DFT results

* TiVCo2 (Pmm2), +2.4% biaxial strain in the (001) plane: r²SCAN density of states within about 0.2 eV of the Fermi level 1.360 states/eV per atom, mean Fermi velocity 2.257 10⁵ m/s
* Ge3Si5 (P3m1), -1% biaxial strain in the (0001) plane: GFN1-xTB (tight binding) calculated band gap 0.22 eV